DFT-PBE gives the (11-20) surface plane of trigonal CdHgSe2 (space group P3m1, trigonal) (film 8.8 angstroms in thickness) an EA of 4.60 eV.

PBE+D3(BJ) gives a two-dimensional (2D) nanosheet of Pt2SSe2Te (remark: doubtful) an EA of 4.84 eV.

HSE06@PBE gives the (101) surface plane of defect stannite ZnGa2S4 (film 14.0 angstroms in thickness) an EA of 3.99 eV.

DFT-PBEsol gives the (001) surface plane of cubic HAlO2 (space group Pa-3, cubic) (film 4.8 angstroms in thickness) an EA of 2.49 eV.

r²SCAN+D3(BJ) gives a two-dimensional (2D) nanosheet of monoclinic SnBeS2 (space group Cm, monoclinic) (2L) (remark: doubtful) an EA of 4.40 eV.

DFT-r2SCAN predicts that the (0001) surface plane of β-Si3N4 (film 5.9 angstroms in thickness) has an EA of 3.70 eV. Measurements on Si3N4 (amorphous) find an electron affinity of 2.1 eV.

HSE06@PBE gives a two-dimensional (2D) nanosheet of 3R-MoSSe (2L) (remark: doubtful) an EA of 4.51 eV.

HSE06@PBE predicts that a sheet of Ga2TeSe (space group P3m1) (3 layers) (remark: doubtful) has an EA of 4.13 eV.

DFT-r2SCAN predicts that the (010) surface plane of orthorhombic SnSi3 (space group Fmm2, orthorhombic) (19.2 Å film with H-terminated surfaces) has an EA of 3.80 eV.

DFT-PBE gives the (11-20) surface of SiSn (space group R-3m) (8.5 Å film, hydrogen-capped) an EA of 3.74 eV.

HSE06@PBE gives a sheet of BiSbSe2Te (space group R3m) (2 layers) (remark: doubtful) an EA of 4.14 eV.

DFT-PBE predicts that the (100) surface of SnSi2Ge3 (space group I-4m2) (4.0 Å film, hydrogen-capped) has an EA of 3.11 eV.

DFT-PBEsol predicts that the (11-20) surface plane of hexagonal SnSiC2 (space group P63mc, hexagonal) (film 8.4 angstroms in thickness) has an EA of 4.40 eV.

HSE06@PBE gives the (010) surface of GeSiO4 (space group Cmmm) (9.2 Å film) an EA of 5.12 eV.

HSE06@PBE gives the (010) surface of InGaAlAs3 (space group Cm) (6.2 Å film) an EA of 4.41 eV.

DFT-PBEsol predicts that a thin (110)-oriented layer of CdZnTe2 (ca. 9 Å thick, outermost tellurium exchanged for selenium) has an EA of 4.21 eV.

rev-vdW-DF2 gives a two-dimensional (2D) nanosheet of monoclinic WMoTe4 (space group Cm, monoclinic) (2L) (remark: doubtful) an EA of 3.92 eV.

DFT-PBEsol gives the (11-20) surface plane of trigonal GaAl2P3 (space group P3m1, trigonal) (film 3.9 angstroms in thickness) an EA of 3.85 eV.

DFT-HSE06 predicts that a two-dimensional (2D) nanosheet of Sb2SeTe2 (biaxially strained in-plane by +0.75%) (remark: doubtful) has an EA of 4.66 eV.

DFT-PBEsol predicts that the (11-20) surface of GaAl2As3 (space group P3m1) (6.0 Å film) has an EA of 5.06 eV.

DFT-PBE predicts that a neutral vacant fluorine site (VF) (site 4 of 4) in a sheet of BaPbSn2F8 (simulation box of 24 atoms) (remark: doubtful) has an EA of 2.27 eV.

DFT-r2SCAN gives the (0001) surface plane of A-La2O3 (film 12.1 angstroms in thickness) an EA of 1.28 eV. When La2O3 (P-3m1) is measured, the electron affinity is 1.9 eV.

rev-vdW-DF2 gives a sheet of GeSb2Te4 (space group R3m) (1 layer) (remark: doubtful) an EA of 4.38 eV.

DFT-PBE gives a two-dimensional (2D) nanosheet of monoclinic Hf2ZrS6 (space group C2/m, monoclinic) (1-layer-thick film) an EA of 5.44 eV.